DFT results

At the B3LYP-D4/C-PCM level, the first intermediate in the aqueous cleavage of the Si-N bond of Si(NH2)3-NHSi(CH3)3 (a cluster model of SiCN) by HF with H3O⁺ (3 further explicit waters, etchant at 1 mol/L, its parts already together, associative path; at this point: adduct) shows a Si-N bond distance (bond to the leaving group) of 1.737 Å, a new Si–F bond length of 1.646 Å and a new bond–leaving group bond angle of 115 °.

At the rev-vdW-DF2 level, the reaction Al(Me-amd)(C2H5)* → Al(Me-amd)* + C2H5* on Al/Rh-terminated RhAl(110) (Me-amd: N,N'-dimethylacetamidinate) shows a length of the breaking Al-C bond in the transition state of 2.74 Å, a ν‡ (magnitude of the imaginary frequency, fixed slab) of 135 1/cm, a net atomic Bader charges summed over the adsorbate in the transition state of 0.39 e and a ZPE(TS) − ZPE(reactant state) of -0.06 eV.

At the HSE06 level, a vacant Mg site paired with Ga substituting for Mg in MgO in Fm-3m (minimum-energy geometry along the jump path) (remark: a rival form or path lies close; not checked against measurements) shows a relaxation volume ΔV_rel of the -1 charge state, Fermi energy at the valence band edge of 1.7 Å^3 and a relaxation volume for q = -1, E_F at the CBM of -8.6 Å^3.

According to rev-vdW-DF2, the band of the antisymmetric P-H stretch of PH2 bonded to Si (one mode per cell) at the reacting site after the step PH3(g) → PH2* + H* (at an adatom and the nearest rest atom (bare Si and bare Si)) on clean Si(111)-2×2 with adatoms (A_cell = 1.5 nm²) (remark: the product may have lower forms) has a ν̃_harm of 2269 1/cm.

According to LAK on r2SCAN geometries, an O atom (bonded to 1 Ga and 2 Zn at 1.85 to 2.00 Å) in amorphous mixed oxide of indium, gallium and zinc in the atomic proportions 2:1:1 (melt-quench model no. 2, without defects) (remark: such values missed their lab check; a learned potential made the glass) has a ¹⁷O NMR quadrupolar coupling parameter C_Q of 5.36 MHz.

At the RPBE ΔSCF on r2SCAN+rVV10 geometries level, a Cl atom (bonded to Ru of the surface) of intact adsorbed SnCl4 on bare, unpassivated (110) RuAl (1.00 nm⁻² coverage) (remark: not checked against measurements; partly dissociated, with a bond stretched by over 18%; at best metastable, as a reacted form is lower) shows a Cl 2p3/2 binding energy shift relative to Cl bonded to Sn in gas-phase SnCl4 (work function of the adsorbate-free surface added) of -3.98 eV.

According to r2SCAN, a Ta interstitial in HfZrO4 in P-1 (alloy with an ordered atomic arrangement) (remark: this charge state isn't settled) has a Bader charge of the Ta atom in charge state +3 of 2.30 e.

At the rev-vdW-DF2 level, SiClF2 adsorbed on C54-TiSi2(111) with Si termination shows a q_ads (Bader) of -0.49 e, a work function shift on adsorption at 1 adsorbate per 1.36 nm² of 0.67 eV and an upper end of the adsorbate's harmonic vibrational spectrum of 810 1/cm.

At the LAK on r2SCAN geometries level, SiC (polytype 3C, space group F-43m, dopant N, C-site dopant occupancy 3.12%, concentration 1.5×10²¹ cm⁻³) (regularly spaced neutral dopants, constrained to the pristine r2SCAN cell, no SO coupling) (remark: not checked against measurements) shows an E_V(doped) − E_V(undoped) with the host cores aligned of -0.075 eV, a VBM spectral weight of 98 %, a N character at the top of the valence band of 1.0 %, a dopant-induced CB edge shift (host-core reference) of -0.099 eV, a retained spectral weight at the conduction band minimum (CBM) of 99 % and a proportion of the CBM wavefunction residing on N of 1.3 %.

At the r2SCAN level, an O atom (bonded to 1 Ga and 3 Zn; 3.40 Å from the defect) at an O vacancy (charge 0; the missing O was bonded to 1 In and 2 Zn; nearest metals In at 1.8 Å, Zn at 1.8 Å, Zn at 2.2 Å, Zn at 2.8 Å and In at 3.4 Å) in amorphous In-Ga-Zn oxide (In:Ga:Zn = 1:1:2) (remark: such values missed their lab check; a learned potential made the glass) shows a ¹⁷O NMR quadrupolar coupling parameter C_Q of 3.15 MHz and an EFG asymmetry parameter η of 0.80.

At the PBEsol level, wurtzite-phase Al0.75Sc0.25N in which phosphorus occupies 4.17% of the anion positions (no applied stress, one SQS realization with cell contents Al36Sc12P2N46, uniformly poled (one domain)) (remark: the same calculation in r2SCAN+rVV10 missed its lab check) shows a piezoelectric modulus d33 of 14.2 pm/V, a piezoelectric modulus d31 of -5.3 pm/V, a piezoelectric modulus d15 of -2.9 pm/V and a clamped-film piezoelectric coefficient d33,f along c of 8.98 pm/V.

At the LDA level, a rutile TiO2 supercell (8 formula units) containing 1 oxygen vacancy and 2 Al substituting for Ti (lowest arrangement found, (100) film at 0% biaxial strain, space group Cm, the ideal rutile cell's axes, single domain at 0 K and fixed strain) (remark: the same calculation in r2SCAN+rVV10 missed its lab check; undoped rutile TiO2 comes out much too soft) shows an out-of-plane dielectric constant between fields of ±1 MV/cm of 31.4, an induced polarization along the film normal at E = 1 MV/cm (stiffer bias polarity) of 2.59 μC/cm2 and an out-of-plane energy storage density at 1 MV/cm (stiffer polarity) of 1.28 J/cm³.

At the RPBE level, migration of the H interstitial in face-centered cubic Rh (path: the lowest for long-range travel) shows a migration barrier E_m of 0.37 eV.

At the TASK level, V_O with added H near the a-HfO2/a-InGa3Zn2O8 interface (depth in a-HfO2 = 0.1 Å, relative to interface 2) (remark: one site in one model; the glass itself may hold the carrier; the passivant doesn't stay bonded at the defect; a nearby site is lower; a lower state of another sort isn't counted; the same calculation in HSE06 missed its lab check) shows a Fermi level above the amorphous InGa3Zn2O8 VBM at which charge states +3 and +1 have equal formation energy of 2.22 eV.

According to DD-PBE0, interstitial oxygen in amorphous indium gallium zinc oxide (In:Ga:Zn = 1:2:1) (at a site where it rests at charge 0 as a peroxide ion, with O bonded to Zn at 2.08 Å, Ga at 2.17 Å, In at 2.22 Å, and O bonded to Ga at 2.12 Å, In at 2.18 Å, Fermi level at the conduction band minimum, against ½O2) (remark: a learned potential made the glass; not checked against measurements, and a related check on crystals missed; a single hole may be bound too weakly; one site in one model; a lower form of another sort isn't counted) has an energy of formation for charge state -1 of 0.05 eV.

At the rev-vdW-DF2 level, epitaxial Co strained to the in-plane lattice of Rh(110) (remark: the same calculation in r2SCAN+rVV10 missed its lab check on wetting) shows a formation energy per atom of monolayer 1 relative to the unstrained bulk metal (negative = wetting) of 0.02 eV, a formation energy per atom of monolayer 2 relative to the unstrained bulk metal of 0.31 eV, an energy per unit area to cover the bare substrate with one monolayer taken from the bulk metal of 0.03 J m⁻², an E_b per atom at 1 ML vs. free atoms (positive = bound) of 5.15 eV and an energy of the substrate-capped first monolayer relative to the uncapped overlayer, per film atom of 0.16 eV.

At the r2SCAN level, interstitial Li in TiTaN2 in I41/amd (an ordered alloy) shows a net Bader charge of lithium of 0.79 e, a Li magnetic moment of 0.0 μB, a trace of the relaxation volume tensor of 9.9 Å^3, a shortest Li-N interatomic distance of 1.79 Å, a shortest Li-Ti interatomic distance of 2.14 Å and a shortest Li-Ta interatomic distance of 2.24 Å.

According to rev-vdW-DF2, Mg in place of one Si atom 0.4 Å below the Si-terminated TaSi2(10-12) surface has a signed vertical distance of Mg above the clean slab's top atoms of 0.16 Å, a Mg off-centering distance of 0.55 Å, a distance from the magnesium atom to its nearest silicon neighbor of 2.83 Å, a distance from the magnesium atom to its nearest tantalum neighbor of 2.99 Å, a Bader charge of the magnesium atom of 1.16 e and a maximum host-atom displacement Δr_max of 0.14 Å.

According to LAK, NiAs-type IrSn in P6_3/mmc (r2SCAN lattice parameters and atomic positions) has a ρ₀λ product along a (constant mean free path approximation) of 10.0 ×10⁻¹⁶ Ω m², a ρ₀λ product along c (constant mean free path approximation) of 14.4 ×10⁻¹⁶ Ω m² and a ρ_0λ from the directionally averaged conductivity in the constant-mean-free-path approximation of 11.1 ×10⁻¹⁶ Ω m².

According to r2SCAN with HSE06 band edges + a hydrogenic model with r2SCAN's band mass, Si substituting for B in c-BAs (at the chemical-potential limit giving the lowest formation energy, Δμ(Si) = -0.33 eV, Δμ(B) = -0.24 eV (elemental references)) (remark: not checked against measurements) has an energy of formation for net charge 0 with the electron chemical potential at the VBM of 2.65 eV.

At the harmonic transition-state theory on RPBE//rev-vdW-DF2 level, *NH3 → *NH2 + *H over Ni(111) shows a log10(k_1/s⁻¹), forward step, T = 200 °C of -1.5, a log10(k_1/s⁻¹), forward step, T = 300 °C of 0.9, a log10(k_1/s⁻¹), forward step, T = 400 °C of 2.6, a log10 of the site-normalized backward rate constant in s⁻¹ at unit coverages, 300 °C of 2.8 and a log10 of the reaction probability per incident gas molecule at 300 °C of -10.9.

According to PBEsol, the antipolar Pbca phase of HfO2 with 6.25% of the cations replaced by Y, another 6.25% by Sc and 3.12% of the O atoms removed for charge compensation (unstressed, disorder represented by a single Hf28Y2Sc2O62 quasirandom cell) (remark: not checked against measurements) has a minimum pseudocubic lattice parameter of 5.021 Å, a b_pc (a_pc ≤ b_pc ≤ c_pc) of 5.089 Å and a longest pseudocubic lattice parameter of 5.218 Å.

At the optB88-vdW//r2SCAN+rVV10 level, bis(ethylcyclopentadienyl)ruthenium adsorbed on a full inhibitor layer of bis(dimethylamino)dimethylsilane (bound by SiMe2(NMe2)2 + 2 H* → SiC4H13N* + C2H7N; 2.0 per nm²), less one molecule per cell, on native oxide of tungsten, modeled as amorphous WO3 with 4.1 OH per nm² (slab cell with a surface area of 1.46 nm²) (remark: not checked against measurements; one patch of a glass that a learned potential made) shows a non-dissociative adsorption energy (negative if bound) of -1.40 eV.

According to LC-ωPBE-D3(BJ)/SMD//B3LYP-D4, the aqueous Si(OSiH3)2(OH)-OSiH3 + H3PO4 + H3O⁺ reaction (Si–O cleavage, SiO2 cluster model) (reactants plus 3 explicit H2O, preformed etchant complex conc. 1 M, associative mechanism, alt. to lowest path found) (remark: this method missed its lab check) has a Gibbs free energy of activation ΔG‡ at 25 °C for the greatest climb from the reactants or any previously reached minimum of 64.0 kJ/mol.

At the HSE06 ΔSCF on r2SCAN+rVV10 geometries level, a Zr atom (bonded to 4 Cl and H) of intact adsorbed ZrCl4 on Si0.5Ge0.5(100)-(2×1):H with one H per dimer atom (0.82 nm⁻² coverage) (remark: not checked against measurements; one random arrangement of the alloy; less sure, as electrons probably drifted into a level that the hole pulls down; less sure for a transition metal in a compound) shows a ΔE_B(Zr 3d5/2) relative to Zr bound to 4 Cl in ZrCl4(g) of -2.04 eV.

At the r2SCAN level, a P interstitial in GeSi3 in P-4m2 (alloy with an ordered atomic arrangement) (remark: the spin is unsure; a lower state may be missing) shows a number of unpaired electrons in the +1 charge state of 0.0, a number of unpaired electrons in the 0 charge state of 1, a number of unpaired electrons in the -1 charge state of 0.0 and a local magnetic moment on the P atom in charge state 0, within its PAW sphere of 0.10 μB.

At the scalar-relativistic Hartree-Fock level, an isolated Na⁰–Cu⁰ atom pair (lowest-energy state found, zero impact parameter, as a function of c.m. collision energy) (remark: not checked against measurements) shows a closest-approach distance at 1 eV of 1.992 Å, a closest-approach distance at 3 eV of 1.698 Å, a closest-approach distance at 10 eV of 1.369 Å, a closest-approach distance at 30 eV of 1.111 Å, a closest-approach distance at 100 eV of 0.863 Å and a closest-approach distance at 300 eV of 0.635 Å.

At the r2SCAN ΔSCF on r2SCAN+rVV10 geometries level, a C atom (bonded to H, O and 2 C) of intact adsorbed AlMe2(OiPr) on Mo(110) slab with a p(2×1) array of O adatoms in threefold-coordinated hollows (½ monolayer) (0.89 nm⁻² coverage) (remark: its lab check passed, but had no case like this; at best metastable, as a reacted form is lower) shows an E_B(C 1s) (E_F = 0, calibrated to one experimental line) of 286.12 eV.

At the r2SCAN+rVV10 on rescaled rev-vdW-DF2 geometries level, a single I-for-Zr substitution 4.3 Å under the terminating Si plane of ZrSi2(021) (axes c < a < b, I relaxes off the site) (remark: the same calculation in rev-vdW-DF2 missed its lab check on pure metals) shows a formation energy of substitutional I on the Zr site relative to HI(g) − 1/2 H2(g) and Zr(s) of 6.83 eV.

At the r2SCAN+rVV10//rev-vdW-DF2 level, the reaction Hacac* → acac* + H* on Si-terminated IrSi(011) (axes b < a < c) (Hacac: acetylacetone (enol), acac: acetylacetonate) (remark: not checked against measurements) shows a reaction energy E_rxn, non-interacting separate adsorbates of -0.65 eV.

According to TASK on r2SCAN geometries, Cl-substituted β-Ga2O3 (C2/m, Cl on O sites, Cl/(Cl+O) = 2.78 at.%, 1.6×10²¹ cm⁻³) (dopants: neutral and periodic, site neighbors: 3 Ga (1 tetrahedral), lattice: undoped r2SCAN, site symmetry: m, SOC: off) (remark: not checked against measurements) has an E_F − E_C (rigid-band approximation, undoped host at the same electron concentration) of 1.279 eV and a g(E_F) of the undoped host in the rigid-band model at equal electron concentration of 2.4e+21 per eV per cm³.

At the r2SCAN-D4//ωB97X-D3(BJ) level, the gas-phase ion-pair formation e⁻ + InBr3(OMe2) → InBr2(OMe2)⁺ + Br⁻ + e⁻ (remark: not checked against measurements) shows a thermodynamic threshold energy at 0 K of 6.92 eV.